Computed values

| compound | case | method | remark | result |
|---|---|---|---|---|
| amorphous ternary oxide containing indium and gallium in a mole ratio of 1 to 1 | O atom (bonded to 2 In and 2 Ga; 2.67 Å from the defect) at an O vacancy holding two H (charge 0; as two H on metals; the missing O was bonded to 3 Ga; nearest metals Ga at 1.6 Å, Ga at 2.1 Å, Ga at 2.4 Å, In at 3.3 Å and Ga at 3.4 Å) | DFT-r2SCAN | not checked against measurements; a learned potential made the glass; includes a lasting rearrangement of the glass; with the core hole its sign may differ | initial-state O 1s binding-energy shift (relative to its element's mean in the defect-free film) 0.38 eV; initial-state O 1s binding-energy shift (relative to the same atom without the defect) 0.19 eV |
| amorphous ternary oxide containing gallium and zinc in a mole ratio of 1 to 2 | O atom (bonded to 1 Ga and 3 Zn; 3.75 Å from the defect) at an O vacancy holding one H (charge -1; as H on metal; the missing O was bonded to 1 Ga and 3 Zn; nearest metals Ga at 1.7 Å, Zn at 1.9 Å, Zn at 2.1 Å, Zn at 2.3 Å and Ga at 3.5 Å) | DFT-r2SCAN | not checked against measurements; a learned potential made the glass; metals trap two of the electrons, and in HSE06 such forms are almost never as stable as charge +1; without the cell's charged background, about 0.2 eV higher per unit of positive charge; with the core hole its sign may differ | initial-state O 1s binding-energy shift (relative to its element's mean in the defect-free film) 0.09 eV; initial-state O 1s binding-energy shift (relative to the same atom without the defect) -0.36 eV |
| a-In–Ga–Zn–O with cation ratio In:Ga:Zn = 2:3:1 | O atom (bonded to 2 Ga and 1 Zn; to 3 Ga and 1 Zn without the defect; 3.29 Å from the defect) at interstitial H (charge -1; as H on metal; nearest metals Zn at 1.6 Å, Ga at 1.7 Å, Ga at 3.2 Å, Ga at 3.5 Å and Zn at 3.6 Å) | DFT-r2SCAN | not checked against measurements; a learned potential made the glass; usually not the lowest form at this charge; without the cell's charged background, about 0.2 eV higher per unit of positive charge; with the core hole its sign may differ | initial-state O 1s binding-energy shift (relative to its element's mean in the defect-free film) 0.23 eV; initial-state O 1s binding-energy shift (relative to the same atom without the defect) -0.47 eV |
| a-In–Ga–Zn–O with cation ratio In:Ga:Zn = 3:1:1 | O atom (bonded to 3 In and 1 Ga; 3.99 Å from the defect) at an O vacancy (charge +2; the missing O was bonded to 2 In and 1 Ga; nearest metals Ga at 1.8 Å, In at 2.0 Å, In at 2.5 Å, In at 3.4 Å and Zn at 3.5 Å) | DFT-r2SCAN | not checked against measurements; a learned potential made the glass; includes a lasting rearrangement of the glass; without the cell's charged background, about 0.2 eV higher per unit of positive charge; with the core hole its sign may differ | initial-state O 1s binding-energy shift (relative to its element's mean in the defect-free film) 0.57 eV; initial-state O 1s binding-energy shift (relative to the same atom without the defect) 0.06 eV |
| amorphous ternary oxide containing indium and gallium in a mole ratio of 1 to 5 | O atom (bonded to 3 Ga; 1.82 Å from the defect) at an O vacancy holding one H (charge +1; as H on metal; the missing O was bonded to 3 Ga; nearest metals Ga at 1.8 Å, Ga at 2.0 Å, Ga at 2.1 Å, Ga at 3.1 Å and Ga at 3.6 Å) | DFT-r2SCAN | not checked against measurements; a learned potential made the glass; without the cell's charged background, about 0.2 eV higher per unit of positive charge; with the core hole its sign may differ | initial-state O 1s binding-energy shift (relative to its element's mean in the defect-free film) 0.26 eV; initial-state O 1s binding-energy shift (relative to the same atom without the defect) 0.04 eV |
| amorphous ternary oxide containing indium and gallium in a mole ratio of 1 to 2 | O atom (bonded to 1 In and 2 Ga; 2.87 Å from the defect) at an O vacancy (charge 0; the missing O was bonded to 3 Ga; nearest metals Ga at 1.5 Å, Ga at 1.5 Å, Ga at 2.4 Å, Ga at 3.0 Å and Ga at 3.0 Å) | DFT-r2SCAN | not checked against measurements; a learned potential made the glass; with the core hole its sign may differ | initial-state O 1s binding-energy shift (relative to its element's mean in the defect-free film) -0.24 eV; initial-state O 1s binding-energy shift (relative to the same atom without the defect) -0.07 eV |
| amorphous In-Zn oxide (In:Zn = 5:1) | O atom (bonded to 1 In and 3 Zn; 3.29 Å from the defect) at an O vacancy (charge +2; the missing O was bonded to 2 In and 1 Zn; nearest metals Zn at 2.1 Å, In at 2.5 Å, In at 2.5 Å, Zn at 2.6 Å and In at 3.4 Å) | DFT-r2SCAN | not checked against measurements; a learned potential made the glass; without the cell's charged background, about 0.2 eV higher per unit of positive charge; with the core hole its sign may differ | initial-state O 1s binding-energy shift (relative to its element's mean in the defect-free film) 0.14 eV; initial-state O 1s binding-energy shift (relative to the same atom without the defect) -0.10 eV |
| amorphous In-Ga oxide (In:Ga = 3:1) | O atom (bonded to 4 In; 3.47 Å from the defect) at an O vacancy holding one H (charge -1; as H on metal; the missing O was bonded to 3 In and 1 Ga; nearest metals In at 2.1 Å, In at 2.2 Å, Ga at 2.5 Å, In at 2.7 Å and In at 3.6 Å) | DFT-r2SCAN | not checked against measurements; a learned potential made the glass; it may ionize in a larger cell; metals trap two of the electrons, and in HSE06 such forms are almost never as stable as charge +1; without the cell's charged background, about 0.2 eV higher per unit of positive charge; with the core hole its sign may differ | initial-state O 1s binding-energy shift (relative to its element's mean in the defect-free film) -0.01 eV; initial-state O 1s binding-energy shift (relative to the same atom without the defect) -0.10 eV |
| amorphous InGaZnO4 quenched at 3 K/ps | O atom (bonded to 1 In, 1 Ga and 1 Zn; 2.92 Å from the defect) at an O vacancy holding one H (charge +1; as H on metal; the missing O was bonded to 1 In, 1 Ga and 1 Zn; nearest metals Zn at 1.8 Å, In at 2.0 Å, Ga at 2.5 Å, Ga at 3.3 Å and In at 3.7 Å) | DFT-r2SCAN | not checked against measurements; a learned potential made the glass; without the cell's charged background, about 0.2 eV higher per unit of positive charge; with the core hole its sign may differ | initial-state O 1s binding-energy shift (relative to its element's mean in the defect-free film) 0.06 eV; initial-state O 1s binding-energy shift (relative to the same atom without the defect) -0.13 eV |
| amorphous In-Ga-Zn oxide (In:Ga:Zn = 1:4:1) | O atom (bonded to 1 In and 3 Ga; 3.50 Å from the defect) at interstitial H (charge -1; as a hydroxyl; nearest metals Ga at 2.5 Å, Ga at 2.5 Å, Ga at 2.7 Å, Ga at 2.9 Å and Zn at 2.9 Å) | DFT-r2SCAN | not checked against measurements; a learned potential made the glass; metals trap two of the electrons, and in HSE06 such forms are almost never as stable as charge +1; includes a lasting rearrangement of the glass; without the cell's charged background, about 0.2 eV higher per unit of positive charge; with the core hole its sign may differ | initial-state O 1s binding-energy shift (relative to its element's mean in the defect-free film) -0.15 eV; initial-state O 1s binding-energy shift (relative to the same atom without the defect) -0.13 eV |
| a-In–Ga–Zn–O with cation ratio In:Ga:Zn = 5:1:3 | O atom (bonded to 3 In; 3.38 Å from the defect) at an O vacancy with one H 3.8 Å away (charge -1; as H on metal; the missing O was bonded to 1 Ga and 2 Zn; the metals nearest to the vacant site are In at 1.6 Å, In at 1.8 Å, Zn at 1.9 Å, Zn at 3.5 Å and In at 3.6 Å) | DFT-r2SCAN | not checked against measurements; a learned potential made the glass; it may ionize in a larger cell; metals trap two of the electrons, and in HSE06 such forms are almost never as stable as charge +1; without the cell's charged background, about 0.2 eV higher per unit of positive charge; with the core hole its sign may differ | initial-state O 1s binding-energy shift (relative to its element's mean in the defect-free film) -0.49 eV; initial-state O 1s binding-energy shift (relative to the same atom without the defect) -0.07 eV |
| a-In–Ga–Zn–O with cation ratio In:Ga:Zn = 4:1:1 | O atom (bonded to 2 In and 1 Ga; 3.11 Å from the defect) at interstitial H (charge -1; as a hydroxyl; nearest metals Zn at 2.4 Å, In at 2.7 Å, In at 3.1 Å, Ga at 3.1 Å and Ga at 3.2 Å) | DFT-r2SCAN | not checked against measurements; a learned potential made the glass; it may ionize in a larger cell; metals trap two of the electrons, and in HSE06 such forms are almost never as stable as charge +1; includes a lasting rearrangement of the glass; without the cell's charged background, about 0.2 eV higher per unit of positive charge; with the core hole its sign may differ | initial-state O 1s binding-energy shift (relative to its element's mean in the defect-free film) 0.25 eV; initial-state O 1s binding-energy shift (relative to the same atom without the defect) 0.04 eV |
| amorphous In-Ga-Zn oxide (In:Ga:Zn = 10:1:1) | O atom (bonded to 2 In and 1 Zn; 3.77 Å from the defect) at an O vacancy holding two H (charge +2; as one H on metal and a hydroxyl; the missing O was bonded to 2 In and 1 Ga; nearest metals Ga at 1.8 Å, In at 2.0 Å, In at 2.3 Å, In at 3.2 Å and In at 3.5 Å) | DFT-r2SCAN | not checked against measurements; a learned potential made the glass; without the cell's charged background, about 0.2 eV higher per unit of positive charge; with the core hole its sign may differ | initial-state O 1s binding-energy shift (relative to its element's mean in the defect-free film) -0.53 eV; initial-state O 1s binding-energy shift (relative to the same atom without the defect) 0.13 eV |
| a-In–Ga–Zn–O with cation ratio In:Ga:Zn = 1:3:6 | O atom (bonded to 1 Ga and 2 Zn; to 1 Ga and 3 Zn without the defect; 2.73 Å from the defect) at an O vacancy (charge 0; the missing O was bonded to 1 Ga and 3 Zn; nearest metals Ga at 1.6 Å, Zn at 1.7 Å, Zn at 1.8 Å, Zn at 2.7 Å and Zn at 3.0 Å) | DFT-r2SCAN | not checked against measurements; a learned potential made the glass; with the core hole its sign may differ | initial-state O 1s binding-energy shift (relative to its element's mean in the defect-free film) -0.13 eV; initial-state O 1s binding-energy shift (relative to the same atom without the defect) -0.19 eV |
| amorphous In-Ga-Zn oxide (In:Ga:Zn = 3:1:2) | O atom (bonded to 3 In and 1 Zn; 3.51 Å from the defect) at an O vacancy (charge +2; the missing O was bonded to 2 In and 1 Zn; nearest metals Zn at 2.2 Å, In at 2.6 Å, In at 2.6 Å, Zn at 2.9 Å and In at 3.1 Å) | DFT-r2SCAN | not checked against measurements; a learned potential made the glass; without the cell's charged background, about 0.2 eV higher per unit of positive charge; with the core hole its sign may differ | initial-state O 1s binding-energy shift (relative to its element's mean in the defect-free film) 0.25 eV; initial-state O 1s binding-energy shift (relative to the same atom without the defect) 0.20 eV |
| a-In–Ga–Zn–O with cation ratio In:Ga:Zn = 3:2:1 | O atom (bonded to 2 In, 1 Ga and 1 Zn; to 2 In and 1 Ga without the defect; 3.22 Å from the defect) at an O vacancy holding one H (charge +1; as H on metal; the missing O was bonded to 1 In, 1 Ga and 2 Zn; nearest metals Ga at 1.9 Å, Zn at 2.3 Å, In at 2.5 Å, Zn at 2.6 Å and Ga at 3.2 Å) | DFT-r2SCAN | not checked against measurements; a learned potential made the glass; includes a lasting rearrangement of the glass; without the cell's charged background, about 0.2 eV higher per unit of positive charge; with the core hole its sign may differ | initial-state O 1s binding-energy shift (relative to its element's mean in the defect-free film) 0.54 eV; initial-state O 1s binding-energy shift (relative to the same atom without the defect) 0.59 eV |
| amorphous ternary oxide containing gallium and zinc in a mole ratio of 1 to 1 | O atom (bonded to 2 Ga and 2 Zn; to 2 Ga and 1 Zn without the defect; 2.70 Å from the defect) at an O vacancy (charge +2; the missing O was bonded to 2 Ga and 1 Zn; nearest metals Zn at 1.5 Å, Ga at 2.1 Å, Ga at 2.9 Å, Zn at 3.1 Å and Ga at 3.3 Å) | DFT-r2SCAN | not checked against measurements; a learned potential made the glass; includes a lasting rearrangement of the glass; without the cell's charged background, about 0.2 eV higher per unit of positive charge; with the core hole its sign may differ | initial-state O 1s binding-energy shift (relative to its element's mean in the defect-free film) 0.79 eV; initial-state O 1s binding-energy shift (relative to the same atom without the defect) 0.47 eV |
| amorphous ternary oxide containing indium and zinc in a mole ratio of 1 to 3 | O atom (bonded to 1 In and 3 Zn; 3.16 Å from the defect) at an O vacancy with one H 3.9 Å away (charge -1; as H on metal; the missing O was bonded to 1 In and 3 Zn; the metals nearest to the vacant site are Zn at 1.5 Å, Zn at 1.7 Å, Zn at 1.8 Å, Zn at 2.6 Å and Zn at 2.9 Å) | DFT-r2SCAN | not checked against measurements; a learned potential made the glass; metals trap two of the electrons, and in HSE06 such forms are almost never as stable as charge +1; without the cell's charged background, about 0.2 eV higher per unit of positive charge; with the core hole its sign may differ | initial-state O 1s binding-energy shift (relative to its element's mean in the defect-free film) -0.18 eV; initial-state O 1s binding-energy shift (relative to the same atom without the defect) 0.24 eV |
| amorphous In2O3 | O vacancy holding two H (charge +2) | DFT-r2SCAN | not checked against measurements; a learned potential made the glass; without the cell's charged background, about 0.2 eV higher per unit of positive charge; with the core hole its sign may differ | initial-state O 1s binding-energy shift (averaged over the O other than a hydroxyl's within 4 Å of the defect, relative to the same atoms without it, mean over 7 sites) 0.16 eV; initial-state O 1s binding-energy shift (averaged over the O other than a hydroxyl's within 4 Å of the defect, relative to the same atoms without it, lowest of 7 sites) 0.06 eV; initial-state O 1s binding-energy shift (averaged over the O other than a hydroxyl's within 4 Å of the defect, relative to the same atoms without it, highest of 7 sites) 0.21 eV |
| a-In–Ga–Zn–O with cation ratio In:Ga:Zn = 1:2:1 | O atom (bonded to 2 In and 1 Ga; 3.80 Å from the defect) at an O vacancy with one H 3.9 Å away (charge -1; as H on metal; the missing O was bonded to 1 In, 2 Ga and 1 Zn; the metals nearest to the vacant site are Ga at 1.8 Å, In at 2.0 Å, In at 2.2 Å, Zn at 2.5 Å and In at 3.2 Å) | DFT-r2SCAN | not checked against measurements; a learned potential made the glass; the structure isn't a minimum in HSE06; metals trap two of the electrons, and in HSE06 such forms are almost never as stable as charge +1; without the cell's charged background, about 0.2 eV higher per unit of positive charge; with the core hole its sign may differ | initial-state O 1s binding-energy shift (relative to its element's mean in the defect-free film) -0.34 eV; initial-state O 1s binding-energy shift (relative to the same atom without the defect) -0.05 eV |
| amorphous ternary oxide containing gallium and zinc in a mole ratio of 2 to 1 | O atom (bonded to 1 Ga and 2 Zn; 2.75 Å from the defect) at an O vacancy holding two H (charge 0; as two H on metals; the missing O was bonded to 2 Ga and 1 Zn; nearest metals Ga at 2.0 Å, Zn at 2.0 Å, Ga at 2.3 Å, Ga at 3.2 Å and Ga at 3.2 Å) | DFT-r2SCAN | not checked against measurements; a learned potential made the glass; with the core hole its sign may differ | initial-state O 1s binding-energy shift (relative to its element's mean in the defect-free film) -0.58 eV; initial-state O 1s binding-energy shift (relative to the same atom without the defect) -0.35 eV |
| amorphous In-Zn oxide (In:Zn = 1:2) | O atom (bonded to 1 In and 3 Zn; 2.63 Å from the defect) at interstitial H (charge +1; as a hydroxyl; nearest metals Zn at 2.4 Å, Zn at 2.5 Å, Zn at 2.6 Å, Zn at 2.7 Å and In at 2.7 Å) | DFT-r2SCAN | not checked against measurements; a learned potential made the glass; without the cell's charged background, about 0.2 eV higher per unit of positive charge; with the core hole its sign may differ | initial-state O 1s binding-energy shift (relative to its element's mean in the defect-free film) 0.15 eV; initial-state O 1s binding-energy shift (relative to the same atom without the defect) 0.18 eV |
| amorphous ternary oxide containing indium and zinc in a mole ratio of 1 to 5 | O atom (bonded to 1 In and 3 Zn; 3.42 Å from the defect) at interstitial H (charge -1; as a hydroxyl; nearest metals Zn at 2.4 Å, Zn at 2.4 Å, In at 2.6 Å, Zn at 2.7 Å and In at 2.9 Å) | DFT-r2SCAN | not checked against measurements; a learned potential made the glass; it may ionize in a larger cell; metals trap two of the electrons, and in HSE06 such forms are almost never as stable as charge +1; without the cell's charged background, about 0.2 eV higher per unit of positive charge; with the core hole its sign may differ | initial-state O 1s binding-energy shift (relative to its element's mean in the defect-free film) -0.34 eV; initial-state O 1s binding-energy shift (relative to the same atom without the defect) -0.07 eV |
| Ga2O3 in the amorphous phase | O atom (bonded to 3 Ga; 2.82 Å from the defect) at an O vacancy holding one H (charge +1; as H on metal; the missing O was bonded to 3 Ga; nearest metals Ga at 1.8 Å, Ga at 2.1 Å, Ga at 2.4 Å, Ga at 3.2 Å and Ga at 3.5 Å) | DFT-r2SCAN | not checked against measurements; a learned potential made the glass; without the cell's charged background, about 0.2 eV higher per unit of positive charge; with the core hole its sign may differ | initial-state O 1s binding-energy shift (relative to its element's mean in the defect-free film) 0.71 eV; initial-state O 1s binding-energy shift (relative to the same atom without the defect) 0.20 eV |
| a-In–Ga–Zn–O with cation ratio In:Ga:Zn = 5:1:6 | O atom (bonded to 1 In, 1 Ga and 2 Zn; 3.52 Å from the defect) at an O vacancy holding two H (charge +2; as one H on metal and a hydroxyl; the missing O was bonded to 4 Zn; nearest metals Zn at 1.9 Å, Zn at 1.9 Å, Zn at 2.0 Å, Zn at 2.0 Å and Ga at 3.6 Å) | DFT-r2SCAN | not checked against measurements; a learned potential made the glass; without the cell's charged background, about 0.2 eV higher per unit of positive charge; with the core hole its sign may differ | initial-state O 1s binding-energy shift (relative to its element's mean in the defect-free film) 0.24 eV; initial-state O 1s binding-energy shift (relative to the same atom without the defect) 0.23 eV |
| a-In–Ga–Zn–O with cation ratio In:Ga:Zn = 1:1:4 | O atom (bonded to 2 Ga and 1 Zn; 3.43 Å from the defect) at an O vacancy with one H 4.2 Å away (charge -1; as H on metal; the missing O was bonded to 4 Zn; the metals nearest to the vacant site are Zn at 1.5 Å, Zn at 1.7 Å, In at 2.1 Å, Zn at 2.7 Å and Zn at 3.3 Å) | DFT-r2SCAN | not checked against measurements; a learned potential made the glass; it may ionize in a larger cell; metals trap two of the electrons, and in HSE06 such forms are almost never as stable as charge +1; without the cell's charged background, about 0.2 eV higher per unit of positive charge; with the core hole its sign may differ | initial-state O 1s binding-energy shift (relative to its element's mean in the defect-free film) 0.06 eV; initial-state O 1s binding-energy shift (relative to the same atom without the defect) -0.04 eV |
| amorphous ternary oxide containing gallium and zinc in a mole ratio of 1 to 5 | O atom (bonded to 1 Ga and 2 Zn; 2.86 Å from the defect) at interstitial H (charge -1; as H on metal; nearest metals Zn at 1.7 Å, Zn at 1.7 Å, Ga at 2.9 Å, Zn at 3.2 Å and Zn at 3.2 Å) | DFT-r2SCAN | not checked against measurements; a learned potential made the glass; usually not the lowest form at this charge; without the cell's charged background, about 0.2 eV higher per unit of positive charge; with the core hole its sign may differ | initial-state O 1s binding-energy shift (relative to its element's mean in the defect-free film) -0.77 eV; initial-state O 1s binding-energy shift (relative to the same atom without the defect) -0.24 eV |
| amorphous In-Ga-Zn oxide (In:Ga:Zn = 2:1:3) | O atom (bonded to 2 In, 1 Ga and 1 Zn; 3.32 Å from the defect) at interstitial H (charge +1; as a hydroxyl; nearest metals In at 2.7 Å, In at 2.8 Å, Zn at 2.8 Å, Zn at 2.8 Å and Ga at 3.1 Å) | DFT-r2SCAN | not checked against measurements; a learned potential made the glass; includes a lasting rearrangement of the glass; without the cell's charged background, about 0.2 eV higher per unit of positive charge; with the core hole its sign may differ | initial-state O 1s binding-energy shift (relative to its element's mean in the defect-free film) 0.38 eV; initial-state O 1s binding-energy shift (relative to the same atom without the defect) 0.04 eV |
| a-In–Ga–Zn–O with cation ratio In:Ga:Zn = 1:3:2 | O atom (bonded to 2 In and 2 Ga; 3.88 Å from the defect) at an O vacancy (charge +2; the missing O was bonded to 2 Ga and 1 Zn; nearest metals Ga at 2.0 Å, Zn at 2.2 Å, Ga at 2.2 Å, Ga at 2.9 Å and Ga at 2.9 Å) | DFT-r2SCAN | not checked against measurements; a learned potential made the glass; without the cell's charged background, about 0.2 eV higher per unit of positive charge; with the core hole its sign may differ | initial-state O 1s binding-energy shift (relative to its element's mean in the defect-free film) 0.90 eV; initial-state O 1s binding-energy shift (relative to the same atom without the defect) 0.33 eV |
| amorphous ternary oxide containing indium and zinc in a mole ratio of 2 to 1 | O atom (bonded to 3 In; to 4 In without the defect; 2.29 Å from the defect) at an O vacancy holding two H (charge 0; as two H on metals; the missing O was bonded to 3 In and 1 Zn; nearest metals In at 2.0 Å, In at 2.1 Å, In at 2.4 Å, Zn at 2.7 Å and In at 3.3 Å) | DFT-r2SCAN | not checked against measurements; a learned potential made the glass; with the core hole its sign may differ | initial-state O 1s binding-energy shift (relative to its element's mean in the defect-free film) -0.48 eV; initial-state O 1s binding-energy shift (relative to the same atom without the defect) -0.39 eV |
| amorphous Ga-Zn oxide (Ga:Zn = 5:1) | O atom (bonded to 2 Ga and 1 Zn; 2.89 Å from the defect) at interstitial H (charge +1; as a hydroxyl; nearest metals Ga at 2.3 Å, Ga at 2.8 Å, Ga at 2.9 Å, Zn at 2.9 Å and Ga at 3.1 Å) | DFT-r2SCAN | not checked against measurements; a learned potential made the glass; without the cell's charged background, about 0.2 eV higher per unit of positive charge; with the core hole its sign may differ | initial-state O 1s binding-energy shift (relative to its element's mean in the defect-free film) 0.45 eV; initial-state O 1s binding-energy shift (relative to the same atom without the defect) 0.09 eV |
| a-In–Ga–Zn–O with cation ratio In:Ga:Zn = 1:1:2 | O atom (bonded to 1 Ga and 2 Zn; 2.64 Å from the defect) at an O vacancy with one H 4.3 Å away (charge -1; as H on metal; the missing O was bonded to 2 In and 2 Zn; the metals nearest to the vacant site are In at 1.7 Å, Zn at 1.9 Å, Zn at 2.0 Å, Zn at 2.6 Å and Zn at 3.3 Å) | DFT-r2SCAN | not checked against measurements; a learned potential made the glass; it may ionize in a larger cell; metals trap two of the electrons, and in HSE06 such forms are almost never as stable as charge +1; includes a lasting rearrangement of the glass; without the cell's charged background, about 0.2 eV higher per unit of positive charge; with the core hole its sign may differ | initial-state O 1s binding-energy shift (relative to its element's mean in the defect-free film) -0.32 eV; initial-state O 1s binding-energy shift (relative to the same atom without the defect) -0.29 eV |